We ran r2SCAN on Hf₂Ni₂BaO₈ (space group R3̄) and found that its net magnetization is 0.0 Bohr magnetons per atom.